Crystal  Symmetry  Functional  Result
BaBi3Sb  P-1, no. 2  r2SCAN+rVV10  electrons per atom (filled shells, Sb 5s) 1.8; band centre from the Fermi level (filled shells, Sb 5s) -8.97 eV; electrons per atom (filled shells, Sb 5p) 3.7; band centre from the Fermi level (filled shells, Sb 5p) -2.37 eV
V6MnFe  Pm-3  r²SCAN  electrons per atom (filled shells, V 3d) 4.0; band centre from the Fermi level (filled shells, V 3d) -1.66 eV; electrons per atom (filled shells, Mn 3d) 5.7; band centre from the Fermi level (filled shells, Mn 3d) -2.40 eV; electrons per atom (filled shells, Fe 3d) 6.8; band centre from the Fermi level (filled shells, Fe 3d) -2.41 eV
UTe2Cl2  C2/m, no. 12  r2SCAN+rVV10  electrons per atom (filled shells, U 6d) 2.2; electrons per atom (filled shells, U 5f) 2.9; band centre from the valence band top (filled shells, U 5f) -0.67 eV; electrons per atom (filled shells, Te 5s) 1.8; band centre from the valence band top (filled shells, Te 5s) -10.82 eV; electrons per atom (filled shells, Te 5p) 4.1
CsTl2IF2  P21/m  r2SCAN+rVV10  electrons per atom (filled shells, Cs 5p) 5.9; band centre from the valence band top (filled shells, Cs 5p) -6.81 eV; electrons per atom (filled shells, Tl 6s) 1.8; band centre from the valence band top (filled shells, Tl 6s) -3.26 eV; electrons per atom (filled shells, Tl 6p) 0.7; band centre from the valence band top (filled shells, Tl 6p) -2.76 eV
La12SnGe5  Immm  r²SCAN  electrons per atom (filled shells, La 5d) 2.1; band centre from the Fermi level (filled shells, La 5d) -1.41 eV; electrons per atom (filled shells, La 4f) 0.1; band centre from the Fermi level (filled shells, La 4f) -1.19 eV; electrons per atom (filled shells, Sn 5s) 1.4; band centre from the Fermi level (filled shells, Sn 5s) -6.95 eV
Ca2Ni12Ge7  P-6, no. 174  r²SCAN  electrons per atom (filled shells, Ni 3d) 8.9; band centre from the Fermi level (filled shells, Ni 3d) -2.05 eV; electrons per atom (filled shells, Ge 4s) 1.5; band centre from the Fermi level (filled shells, Ge 4s) -9.46 eV; electrons per atom (filled shells, Ge 4p) 3.3; band centre from the Fermi level (filled shells, Ge 4p) -3.89 eV
Ta2Cu3Ge  P63/mmc, no. 194  r²SCAN  electrons per atom (filled shells, Ge 4p) 3.3; band centre from the Fermi level (filled shells, Ge 4p) -4.22 eV
CeAmPo6  Amm2  r2SCAN+rVV10  electrons per atom (filled shells, Am 5f) 6.7; band centre from the Fermi level (filled shells, Am 5f) -0.54 eV; electrons per atom (filled shells, Po 6p) 4.1; band centre from the Fermi level (filled shells, Po 6p) -2.43 eV